Computed values

a-SiO2 with F coverage of 4.1 nm⁻², O atom (in C4H12HfO4; bonded to C and Hf, and to Si of the surface) of reacted Hf(OMe)4 (split into C3H9HfO3 (on O) and CH3O (on Si)), surface coverage 0.69 nm⁻²
functional: PBEsol ΔSCF on r²SCAN+rVV10 geometries
remark: not checked against measurements; one small patch, and a learned potential made the glass; the surface is metastable, as it has a lower form; other products may be lower
O 1s CLS vs. the central O of C–O–Hf in gaseous Hf(OMe)4: 1.86 eV